First-principles data

When SrPd5As3 (space group Cmcm) is calculated with r²SCAN, the crystal density is 8.42 g cm⁻³, the cohesive energy E_c is 4.07 eV per atom and the N(E_F) is 0.375 per eV per atom.

When Li₂VPO₄F₂ (space group P1, No. 1) is calculated with a learned potential, on a structure that the potential relaxed and DFT didn't, the volume after relaxation with a machine-learning interatomic potential instead of DFT is 9.52 Å³ per atom, the energy of formation ΔE_f from a machine-learned interatomic potential at the geometry optimized with that potential rather than DFT is -2.824 eV per atom and the ML-potential decomposition energy (negative if stable, structure relaxed by the potential and not by DFT) is 38 meV per atom.